Crystal & Symmetry & Method & Result \\
\hline
trigonal Sr3Mn2Sb2Te2 & P-3m1, No. 164 & r2SCAN & mass density 4.93 g/cc; decomposition energy ΔEd (compound minus competing phases) 31 meV atom⁻¹; cohesive energy of the solid 3.64 eV/atom \\
Ag2CrS3 & Cmc21 & r²SCAN+rVV10 & ΔEf -0.4 eV/atom \\